First-principles data

Within PBEsol ΔSCF on r²SCAN+rVV10 geometries, a surface Zr atom (bonded to 6 O, and to O of the adsorbate; 1.1 Å below the adsorbate-free surface's top heavy atom) beside intact adsorbed SiMe3(OMe) on clean (1̄11)-oriented monoclinic ZrO₂ surface (coverage 0.75 × 10¹⁴ cm⁻²) (remark: its lab check passed, but had no case like this; its calibration, in a metal, may not carry over; at best metastable, as a reacted form is lower; less sure for a transition metal in a compound) is found to have a core-level Zr 3d5/2 binding energy (from the vacuum level of the adsorbate-free surface, calibrated to one measured line) of 186.68 eV.
A Zr atom (in C6H16N2Zr; bonded to 2 N, and to 2 O of the surface) of the adsorbed product of the step O-H* + O-Zr(NEtMe)3* → (O)2Zr(NEtMe)2* + HNEtMe (earlier: Zr(NEtMe)4 binds at O-H and loses NEtMe as HNEtMe) on amorphous SiO₂ with a surface OH density of 4.1 nm⁻² (coverage 0.69 × 10¹⁴ cm⁻²) was studied in r²SCAN ΔSCF on r²SCAN+rVV10 geometries (remark: its lab check passed, but had no case like this; one small patch, and a learned potential made the glass; the surface is metastable, as it has a lower form; its calibration, in a metal, may not carry over; the product may have lower forms; less sure for a transition metal in a compound), where its core-level Zr 3d5/2 binding energy (from the vacuum level of the adsorbate-free surface, calibrated to one measured line) equals 186.67 eV.
Within PBEsol ΔSCF on r²SCAN+rVV10 geometries, a Zr atom (bonded to 4 Cl, and to Ge of the surface) of intact adsorbed ZrCl4 on bare Ge(100), with buckled dimers (p(2×2)) (coverage 0.78 per nm²) (remark: its lab check passed, but had no case like this; its calibration, in a metal, may not carry over; less sure, as electrons probably drifted into a level that the hole pulls down; less sure for a transition metal in a compound) is found to have a core-level Zr 3d5/2 binding energy (from the vacuum level of the adsorbate-free surface, calibrated to one measured line) of 185.85 eV.
A Zr atom (bonded to 4 N, and to Ni and Si of the surface) of intact adsorbed Zr(NEtMe)4 on bare NiSi(010), in the setting Pnma, whose b is the shortest axis (coverage 0.44 per nm²) was studied in RPBE ΔSCF on r²SCAN+rVV10 geometries (remark: its lab check passed, but had no case like this; the thin slab distorts; the surface is metastable, as it has a lower form; partly dissociated, with a bond stretched by over 18%; its calibration, in a metal, may not carry over; less sure for a transition metal in a compound), where its core-level Zr 3d5/2 binding energy (from the Fermi level, calibrated to one measured line) equals 180.50 eV.